SrSb2Co2O7 in C2 by r2SCAN => net magnetization 0.00 Bohr magnetons per atom